Computed values

[MS2] Nb-Cu-Sn compound NbCuSn (space group P6_3/mmc) (remark: doubtful: it includes the strain energy of another functional's geometry): formation energy per atom = -0.10 eV per atom
[DFT-PBEsol] MoRh2Al3 (space group P4/mmm): formation energy per atom = -0.71 eV per atom
[DFT-PBEsol] Y-Nb-Ru compound Y3NbRu4 (space group P4/mmm): formation energy per atom = -0.27 eV per atom
[DFT-HSE06] SrPbLaTaO6 (space group Cm): formation energy per atom = -2.76 eV per atom
[DFT-PBEsol] Cd2 Pb4 S3 Se3 (space group C2/m): formation energy per atom = -0.52 eV per atom
[DFT-r2SCAN] Ca2LaNbO6 (space group R3): formation energy per atom = -3.31 eV per atom
[PET-OMat-S (machine-learned potential)] ordered Ta0.5Nb2.5N5 (space group Cm): formation energy per atom = -0.86 eV per atom
[AM05] zirconium platinum silicide Zr2PtSi2 (space group Immm): formation energy per atom = -1.14 eV per atom
[DFT-HSE06] NaAlVO4 (space group I-4): formation energy per atom = -2.64 eV per atom
[DFT-PBEsol] scandium yttrium aluminum oxide Sc2YAlO6 (space group R-3): formation energy per atom = -3.37 eV per atom
[GAM] Li-Rh-Ga compound LiRh2Ga (space group Fm-3m): formation energy per atom = -0.51 eV per atom
[DFT (LDA)] Nb-Al compound NbAl5 (space group P6_322) (remark: doubtful: it includes the strain energy of another functional's geometry): formation energy per atom = -0.21 eV per atom
[PET-MAD-S 1.6 (machine-learned potential)] magnesium platinum boride Mg2Pt6B (space group Fm-3m): formation energy per atom = -0.70 eV per atom
[DFT-PBEsol] SrAgI2Br (space group C2): formation energy per atom = -1.33 eV per atom
[LAK] Hf2SnVO8 (space group Cmm2) (remark: doubtful: it includes the strain energy of another functional's geometry): formation energy per atom = -3.11 eV per atom
[optB88-vdW] lutetium sulfide Lu4S (space group R-3m) (remark: doubtful: the cell isn't fully relaxed): formation energy per atom = -0.79 eV per atom
[DFT-HSE06] Cs2 O2 S2 W1 (space group C2/c): formation energy per atom = -1.67 eV per atom
[DFT-PBEsol] lutetium zirconium fluoride LuZrF6 (space group Fm-3m): formation energy per atom = -3.61 eV per atom
[DFT-PBEsol] vanadium thallium fluoride VTl2F4 (space group I4/mmm): formation energy per atom = -2.01 eV per atom
[DFT-PBEsol] ordered Sn2.5Si1.5C (space group R3m): formation energy per atom = 0.50 eV per atom
[TM] scandium selenide Sc2Se (space group P4/nmm): formation energy per atom = -1.11 eV per atom
[DFT-r2SCAN] BaSrCu2As2 (space group P-3m1): formation energy per atom = -0.93 eV per atom
[DFT-HSE06] lithium magnesium germanide LiMg3Ge8 (space group R-3m): formation energy per atom = -0.08 eV per atom
[N12] β-Ti3Au (space group Pm-3n): formation energy per atom = -0.31 eV per atom